DFT results

## CaIrAsO6 (P-31c, No. 163)
r²SCAN results
hydrostatic pressure coefficient of the energy gap: -5.6 meV/GPa
calculated hydrostatic deformation potential of the gap (dE_g/dlnV): 0.61 eV
calculated change in the smallest direct energy gap per unit volumetric strain: 0.41 eV
relative change in magnetic moment per unit volumetric strain, (dM/M)/(dV/V): 0.10
hydrostatic bulk modulus: 108 GPa